Crystal & System & Functional & Remark & ΔE = E_final − E_initial [eV] \\
\hline
trivalent Si (one dangling bond, neighbors Ge, O and Si) near the interface between SiO2 and (001)-oriented Si0.5Ge0.5 epitaxially strained to Si & 0.7 Å into the Si0.5Ge0.5 from interface 2, total charge 0, reaction: Si-H + H′2 → Si-H′ + HH′ & hybrid DFT (HSE06) & one path at one site in one model; the reactants have a lower arrangement; the products have a lower arrangement; this method missed its lab check & 0.11 \\